DFT results

Compound, System, Theory, Remark, Result
pair of neutral Cd and La atoms in vacuum, "lowest electronic state located, positive if the negative end points away from La", scalar-relativistic r²SCAN, -, dipole moment (0.8 Å apart) -1.58 D; dipole moment (0.9 Å apart) 0.30 D; dipole moment (1 Å apart) 2.27 D; dipole moment (1.1 Å apart) 3.80 D; dipole moment (1.2 Å apart) 5.22 D; dipole moment (1.3 Å apart) 6.21 D
gaseous P(NH2), name: amidophosphorus, ωB97M-V without VV10//ωB97X-D3(BJ), a ground state's spin is unsure, dipole moment 1.98 D
gaseous NbCl, -, PBE0-D3(BJ), -, dipole moment 3.74 D; HOMO energy -5.39 eV; computed HOMO-LUMO gap 2.77 eV; zero-point energy 2.3 kJ/mol; standard entropy at 298 K 260 J/(mol K); harmonic wavenumber of the strongest infrared band 389 cm-1
gaseous ReHF5, -, ωB97X-D3(BJ), -, dipole moment 1.38 D
gaseous Pt(dmamp)2, dmamp: 1-dimethylamino-2-methyl-2-propoxo, PBE0-D3(BJ), -, dipole moment 0.32 D; HOMO energy -4.79 eV; computed HOMO-LUMO gap 4.54 eV; zero-point energy 1058.0 kJ/mol; standard entropy at 298 K 592 J/(mol K); harmonic wavenumber of the strongest infrared band 3023 cm-1
gaseous SeH(SH), -, PBE0-D3(BJ), -, dipole moment 1.00 D; HOMO energy -7.20 eV; computed HOMO-LUMO gap 5.70 eV; zero-point energy 45.0 kJ/mol; standard entropy at 298 K 277 J/(mol K); harmonic wavenumber of the strongest infrared band 2384 cm-1
an isolated pair of neutral Si and As atoms, "lowest electronic state found, positive if the As end is positive", scalar-relativistic r²SCAN, -, dipole moment (1.8 Å apart) -0.93 D; dipole moment (2 Å apart) -1.04 D
pair of neutral Fe and Zr atoms in vacuum, "lowest electronic state located, positive if the negative end points away from Zr", scalar-relativistic r²SCAN, -, dipole moment (0.25 Å apart) 6.47 D; dipole moment (0.3 Å apart) 4.05 D; dipole moment (0.35 Å apart) 3.60 D; dipole moment (0.4 Å apart) 2.40 D; dipole moment (0.45 Å apart) 0.92 D; dipole moment (0.5 Å apart) 0.03 D
gaseous SiCl(OH)3, -, ωB97X-D3(BJ), -, dipole moment 0.68 D
gaseous SiEt(OMe)3, -, PBE0-D3(BJ), -, dipole moment 1.09 D; HOMO energy -7.84 eV; computed HOMO-LUMO gap 7.66 eV; zero-point energy 510.4 kJ/mol; standard entropy at 298 K 491 J/(mol K); harmonic wavenumber of the strongest infrared band 1147 cm-1
an isolated pair of neutral Ne and Ni atoms, "lowest electronic state found, positive if the Ni end is positive", scalar-relativistic r²SCAN, -, dipole moment (1.6 Å apart) -2.58 D; dipole moment (1.8 Å apart) -2.11 D; dipole moment (2 Å apart) -1.66 D; dipole moment (2.2 Å apart) -1.26 D; dipole moment (2.4 Å apart) -0.93 D; dipole moment (2.6 Å apart) -0.66 D
gaseous GeCl3(OSiH3), name: trichloro(siloxy)germane, ωB97M-V without VV10//ωB97X-D3(BJ), -, dipole moment 0.85 D
gaseous AlH2(NH2), -, PBE0-D3(BJ), -, dipole moment 1.14 D; HOMO energy -7.62 eV; computed HOMO-LUMO gap 6.84 eV; zero-point energy 101.8 kJ/mol; standard entropy at 298 K 252 J/(mol K); harmonic wavenumber of the strongest infrared band 1934 cm-1
gaseous [LuF3]2, -, PBE0-D3(BJ), -, dipole moment 0.01 D; HOMO energy -10.82 eV; computed HOMO-LUMO gap 8.79 eV; zero-point energy 29.8 kJ/mol; standard entropy at 298 K 461 J/(mol K); harmonic wavenumber of the strongest infrared band 587 cm-1
gaseous Ge(CH2Ph)Cl3, name: (benzyl)trichlorogermane, ωB97M-V without VV10//ωB97X-D3(BJ), -, dipole moment 2.76 D
gaseous Al(CH3)2F, -, ωB97X-D3(BJ), -, dipole moment 1.97 D
gaseous WF5(NHMe), -, PBE0-D3(BJ), -, dipole moment 4.70 D; HOMO energy -8.71 eV; computed HOMO-LUMO gap 4.98 eV; zero-point energy 175.2 kJ/mol; standard entropy at 298 K 419 J/(mol K); harmonic wavenumber of the strongest infrared band 679 cm-1
gaseous Nb(C2H5)Br4, -, ωB97X-D3(BJ), -, dipole moment 1.80 D
gaseous AlMe2(iBu), name: isobutyldimethylaluminium, ωB97M-V without VV10//ωB97X-D3(BJ), -, dipole moment 0.18 D
gaseous Y(OMe), name: methoxoyttrium, ωB97M-V without VV10//ωB97X-D3(BJ), -, dipole moment 0.49 D
gaseous WO2(N(CH3)2)Cl, -, ωB97X-D3(BJ), -, dipole moment 5.06 D
gaseous In(HCOO)Cl2, -, ωB97X-D3(BJ), -, dipole moment 2.30 D
gaseous Ir(hfac)3, "from the crystal with space group P21/c, 4 formula units per primitive cell, hypothetical packing copied from the Cr analogue", rev-vdW-DF2, -, dipole moment 0.04 D; mean Ir-O bond length 2.009 Å
pair of neutral He and Pt atoms in vacuum, "lowest electronic state located, positive if the negative end points away from Pt", scalar-relativistic r²SCAN, -, dipole moment (0.1 Å apart) 0.31 D; dipole moment (0.125 Å apart) 0.32 D; dipole moment (0.15 Å apart) 0.36 D; dipole moment (0.2 Å apart) 0.45 D; dipole moment (0.25 Å apart) 0.56 D; dipole moment (0.3 Å apart) 0.71 D
gaseous POF3, name: phosphoryl fluoride, ωB97M-V without VV10//ωB97X-D3(BJ), -, dipole moment 1.88 D
"gaseous Al(C9H18NO)(C7H13N)H2 (C9H18NO has SMILES CC1(C)CCCC(C)(C)N1[O-], C7H13N has SMILES C1CN2CCC1CC2)", "from the crystal with space group P21/m, 2 formula units per primitive cell", rev-vdW-DF2, -, dipole moment 5.18 D; mean Al-O bond length 1.781 Å; mean Al-N bond length 2.040 Å
pair of neutral Zn and Te atoms in vacuum, "lowest electronic state located, positive if the negative end points away from Te", scalar-relativistic r²SCAN, -, dipole moment (2.2 Å apart) -3.93 D; dipole moment (2.4 Å apart) -4.26 D
gaseous IrO(EtCp), -, ωB97X-D3(BJ), -, dipole moment 5.54 D
gaseous C2F3Cl, name: chlorotrifluoroethylene, ωB97M-V without VV10//ωB97X-D3(BJ), -, dipole moment 0.48 D; mean static electronic polarizability 6.34 Å³
gaseous Ta(NtBu)(NEt2), name: (tert-butylimido)(diethylamido)tantalum, ωB97M-V without VV10//ωB97X-D3(BJ), -, dipole moment 2.76 D
gaseous Zn(phen)(acac)2, "from the crystal with space group Pbcn, 4 formula units per primitive cell", rev-vdW-DF2, -, dipole moment 6.39 D; mean Zn-O bond length 2.071 Å; mean Zn-N bond length 2.199 Å
gaseous Sc(SiH3)3, name: tris(silyl)scandium, ωB97M-V without VV10//ωB97X-D3(BJ), -, dipole moment 0.07 D